{"formula": "L10 PtMn(1 1 2)", "xc": "r²SCAN", "WF [eV]": 4.41}
{"formula": "rhombohedral ZnFe6(10-14)", "sg": "R-3m, #166", "xc": "r²SCAN", "WF [eV]": 4.19}
{"formula": "rhombohedral Pd3Cs2(0001)", "sg": "R-3m, #166", "xc": "r²SCAN", "WF [eV]": 1.18}
{"formula": "orthorhombic AlCoGe(2 1 2)", "sg": "Pnma, #62", "xc": "r²SCAN", "WF [eV]": 4.58}
{"formula": "CaB4", "sg": "P4/mbm", "case": "(100) surface", "xc": "r²SCAN", "WF [eV]": 3.60}
{"formula": "tetragonal Cu8Rh(1 0 0)", "sg": "I4/mmm, #139", "xc": "r²SCAN", "WF [eV]": 4.56}
{"formula": "monoclinic Ta2Ti4C5(1 3 1)", "sg": "C2/m, #12", "xc": "r²SCAN", "WF [eV]": 3.86}
{"formula": "orthorhombic Zr2S(1 0 0)", "sg": "Pnnm, #58", "xc": "r²SCAN", "WF [eV]": 3.97}